DFT results

hybrid DFT (HSE06) gives orthorhombic Mo2N4TaW [Pmm2, orthorhombic] (remark: doubtful: it includes the strain energy of another functional's geometry) a heat of formation of -0.46 eV atom⁻¹. rVV10 gives Sn2TiS2Se4 [P-3m1] a heat of formation of -0.61 eV atom⁻¹.